When the (210) surface of VW3 (Pm-3n) is calculated with r²SCAN, the γ_surf is 3.40 J/m2. When orthorhombic Pd2Pt(0 1 5) (Immm, No. 71) is calculated with r²SCAN+rVV10, the γ_surf is 2.07 J/m2. We ran r²SCAN on triclinic CdP8Sn(-1 1 1) (P-1, No. 2) and found that its γ_surf is 0.30 J/m2. We ran r²SCAN+rVV10 on the (1 0 0) face of cubic CsAu (cesium auride) (Fm-3m, No. 225) and found that its γ_surf is 0.17 J/m2. When monoclinic B5ThY(1 0 0) (P21/c, No. 14) is calculated with r²SCAN, the γ_surf is 1.86 J/m2. When the (110) surface of Li12MgZn12In4Ge16 (I-43m) is calculated with GGA-PBEsol, the γ_surf is 0.59 J/m2. When the (2 1 1) face of tetragonal Al2CO (aluminum monoxycarbide) (I-42d, No. 122) is calculated with r²SCAN, the γ_surf is 2.16 J/m2. We ran r²SCAN on rhombohedral C6Si5(12-32) (R-3c, No. 167) and found that its γ_surf is 2.59 J/m2. When orthorhombic BLaN2(0 1 0) (Cmc21, No. 36) is calculated with r²SCAN+rVV10, the γ_surf is 1.44 J/m2. When pyrochlore bismuth pyrotitanate(3 3 1) is calculated with r²SCAN, the γ_surf is 0.63 J/m2. We ran r²SCAN+rVV10 on hexagonal Bi2InRh3(20-21) (P-6c2, No. 188) (remark: perhaps lowered by a distortion) and found that its γ_surf is 1.30 J/m2. When the (01-11) surface of GaGeCN (P3m1) is calculated with r²SCAN (remark: may be polar), the γ_surf is 2.28 J/m2. When the (0001) surface of PtBe4Al (P-6m2) is calculated with r²SCAN, the γ_surf is 1.80 J/m2. We ran r²SCAN+rVV10 on orthorhombic Ge3Li2Mg(1 1 0) (Cmcm, No. 63) and found that its γ_surf is 0.71 J/m2. When orthorhombic NiRh2Y3(1 1 3) (Cmcm, No. 63) (ISPIN = 1) is calculated with r²SCAN, the γ_surf is 1.21 J/m2. When monoclinic B2FeNi(1 0 2) (P21/m, No. 11) is calculated with r²SCAN, the γ_surf is 2.30 J/m2. We ran r²SCAN on the (0001) surface of PtAu4 (R-3m) and found that its γ_surf is 0.87 J/m2. We ran r²SCAN on orthorhombic CaCu2Ga(0 1 1) (Pnma, No. 62) and found that its γ_surf is 1.05 J/m2. We ran r²SCAN on the (100) surface of L12 PdCu3 (Pm-3m) and found that its γ_surf is 1.75 J/m2. When the (010) surface of InN (Pbam) is calculated with r²SCAN, the γ_surf is 1.27 J/m2. We ran r²SCAN on the (0001) face of hexagonal MnN (manganese mononitride) (P63mc, No. 186) and found that its γ_surf is 1.21 J/m2. We ran r²SCAN on hexagonal Ga2N2Yb(11-22) (P63/mmc, No. 194) and found that its γ_surf is 1.32 J/m2. When trigonal Cs2Ga4Hf4Lu4O21(0001) (P3, No. 143) is calculated with r²SCAN (remark: may be polar), the γ_surf is 0.67 J/m2. We ran r²SCAN on rhombohedral Cu3H2(10-17) (R-3c, No. 167) and found that its γ_surf is 0.05 J/m2.